{"compound": "a-InGaZnO₄ at a low density of 5.24 g/cm³", "system": "Ga atom (with a share of the trapped electrons; neighbours O at 1.90, 1.92 and 1.96 Å; nearest metal In at 2.70 Å; 2.69 Å from the defect) at interstitial H (charge -1; as a hydroxyl; nearest metals Zn at 2.4 Å, Zn at 2.4 Å, Ga at 2.7 Å, In at 3.0 Å and Zn at 3.4 Å)", "method": "r²SCAN", "remark": "not checked against measurements; a learned potential made the glass; metals trap two of the electrons, and in HSE06 such forms are almost never as stable as charge +1; includes a lasting rearrangement of the glass; without the cell's charged background, about 0.2 eV higher per unit of positive charge; with the core hole its sign may differ", "initial-state gallium 1s core-electron binding energy minus its mean value in the film without defects [eV]": 0.10, "initial-state ΔBE(Ga 1s) vs. the same atom without the defect [eV]": 0.24}
{"compound": "O vacancy holding two H in amorphous In-Ga oxide (In:Ga = 2:1)", "system": "mean over sites", "method": "DD-PBE0", "remark": "a learned potential made the glass; not checked against measurements; only 4 of 8 sites gave a value", "energy of reaction per H for incorporation of H from H₂ gas into the vacancy, q = 0 before and 0 after filling, E_F at CBM (negative = exothermic) [eV]": 0.13, "energy of reaction per H for incorporation of H from H₂ gas into the vacancy, q = +2 before and 0 after filling, E_F at CBM (negative = exothermic) [eV]": 0.21}
{"compound": "amorphous In-Ga oxide (In:Ga = 3:1)", "system": "In atom (neighbours O at 2.10, 2.15, 2.16, 2.19, 2.36 and 2.36 Å; nearest metal In at 3.12 Å; 4.72 Å from the defect) at an O vacancy holding one H (charge 0; as H on metal; the missing O was bonded to 4 In; nearest metals In at 1.9 Å, In at 2.0 Å, In at 2.4 Å, In at 3.8 Å and In at 3.8 Å)", "method": "r²SCAN", "remark": "a learned potential made the glass; it may ionize in a larger cell; this form is never the stable one in HSE06", "s-orbital spin population in the atom's PAW sphere [electrons]": 0.005, "p component of the local spin magnetization in the PAW sphere [electrons]": 0.002, "on-site d spin population (PAW sphere) [electrons]": 0.001}
{"compound": "surface decomposition of CHOH* to COH* + H* on the Si termination of TaSi₂(101̄2)", "method": "RPBE//rev-vdW-DF2", "remark": "not checked against measurements; the surface itself rearranges", "Δ_rE for separately adsorbed species [eV]": -0.06}
{"compound": "Hf₀.₅Zr₀.₅O₂ (Pca2₁)", "system": "(001) film at +3% biaxial strain, one quasi-random Hf16Zr16O64 cell, uniform polarization reversal with oxygen crossing the cation planes, through Pbcm", "method": "r2SCAN+rVV10", "average volume per cation in the transition-state structure [Å^3]": 33.54, "calculated electronic band gap (at the transition state) [eV]": 3.9}
{"compound": "clean (0001) surface of ruthenium", "system": "reaction HfCp(OMe)3 → C8H13HfO3* + H* (by C-H scission; HfCp(OMe)3 = (cyclopentadienyl)trimethoxohafnium) at a full inhibitor layer of acetylacetone (enol) (bound by Hacac → C5H7O2* + ½ H2; 2.5 per nm²), 1.57 nm² cell, gas at 10 Pa", "method": "transition-state theory on r2SCAN+rVV10", "remark": "not checked against measurements; the inhibitors move aside, over an unknown barrier; with estimated vibrations", "E_a(from adsorbed state, 250 °C) in the Arrhenius rate law [eV]": 0.75, "log10(ν / s⁻¹) of the reaction out of the adsorbed state at 250 °C": 8.4, "log10 of the forward rate constant from the adsorbed state (s⁻¹) at 250 °C": 1.1, "log10(k_−1/s⁻¹) for the reverse step at 250 °C": 9.3, "base-10 logarithm of the reactive sticking coefficient, 250 °C": -9.6}
{"compound": "individual Cu adatom on a one-atom-thick Pd overlayer lattice-matched to its Cu(100) substrate", "method": "GGA-PBEsol", "remark": "not checked against measurements; the adatom is partly embedded, or the surface buckles under it; probably depends on the cell's size; the added element's arrangement is assumed", "activation barrier for atomic exchange between the adatom and the surface layer [eV]": 1.166}
{"compound": "an O vacancy with added F near the interface of La-doped HfO2/SiO2 on Si(001)", "system": "0.2 Å into the amorphous HfO2 from interface 2, the first interface of SiO2 with HfO2", "method": "r²SCAN", "remark": "one site in one model; not checked against measurements", "binding energy of F relative to a free F atom (positive if bound), charge state +1 before and after binding [eV]": 6.56}
{"compound": "(benzene)(1,3-cyclohexadiene)ruthenium adsorbed on Mo(110), with half a layer of O in threefold hollows (2×1)", "system": "coverage 0.89 per nm², intact", "method": "r2SCAN+rVV10 in VASP", "remark": "not checked against measurements; partly dissociated, with a bond stretched by over 18%; at best metastable, as a reacted form is lower in r2SCAN+rVV10", "E_ad (negative values indicate attraction to the surface) [eV]": -1.12}
{"compound": "unmodified WO₃(001) in the monoclinic phase", "system": "ordered monolayer of the alcohol C12H26O (R-OH → RO* + H*, R = dodecyl, H* on a surface anion), 1.84 molecules per nm², 1 per cell", "method": "rev-vdW-DF2", "remark": "this kind of calculation missed its lab check; such tilts were far too large; protons moved, so the layer isn't quite the equation's product", "inclination of the molecular tails to the surface normal [°]": 70}
{"compound": "Al,F-codoped monoclinic HfO₂ (P21/c) with Al on 6.25% of cation sites and F on 3.12% of anion sites", "system": "stress-free, one quasi-random Hf30Al2O62F2 cell", "method": "LDA", "mean static relative permittivity at constant strain": 17.3, "ε_min^S (static, smallest principal value)": 14.2, "intermediate principal static dielectric constant at constant strain": 18.2, "ε_max^S (static, largest principal value)": 19.5}
{"compound": "gas-phase dissociative electron attachment e⁻ + Ta(NtBu)(NEtMe)2 → Ta(NtBu)(NEtMe)⁻ + NEtMe", "method": "PBE0-D3(BJ)//ωB97X-D3(BJ)", "remark": "not checked against measurements", "thermodynamic threshold (T = 0 K) [eV]": 3.32}
{"compound": "the gas-phase dissociative ionization e⁻ + MoCl(OEt) → MoCl⁺ + OEt + 2 e⁻", "method": "CCSD(T)//ωB97X-D3(BJ)", "remark": "not checked against measurements; a structure keeps a stray imaginary mode", "thermodynamic threshold (T = 0 K) [eV]": 11.83}
{"compound": "amorphous form of Ga₂O₃", "system": "O atom (neighbours Ga at 1.85 Å (which has 4 O), Ga at 1.88 Å (4 O), Ga at 1.92 Å (4 O); 3.63 Å from the defect) at an O vacancy holding one H (charge 0; as H on metal; the missing O was bonded to 3 Ga; nearest metals Ga at 1.7 Å, Ga at 1.9 Å, Ga at 2.1 Å, Ga at 2.8 Å and Ga at 3.1 Å)", "method": "HSE06 on r2SCAN geometries", "remark": "not checked against measurements; a learned potential made the glass; this form is never the stable one in HSE06", "Fermi contact coupling A_iso of ¹⁷O [MHz]": -117, "¹⁷O hyperfine tensor eigenvalue closest to zero [MHz]": -106, "intermediate-magnitude principal value of the ¹⁷O hyperfine tensor [MHz]": -106, "oxygen-17 principal hyperfine parameter A of largest magnitude [MHz]": -138}
{"compound": "the reaction SiH4* + Cl* → SiH3* + HCl* on Ru/Si-terminated CsCl-type RuSi(110)", "method": "r2SCAN+rVV10//rev-vdW-DF2", "remark": "not checked against measurements", "Δ_rE for separately adsorbed species [eV]": 0.80}
{"compound": "Ge", "space_group": "Fd-3m", "system": "in tension along [210], other stresses relaxed", "method": "r²SCAN", "remark": "on a coarse k-mesh that may miss the band edges", "energy gap E_g at the strain of maximum r2SCAN stress [eV]": 0.00}